Computed values

* Rh4La3SrO12 (No. 6): r2SCAN nearest neighbours (Rh–O) 2.02 Å, nearest neighbours (La–O) 2.37 Å, nearest neighbours (Sr–O) 2.42 Å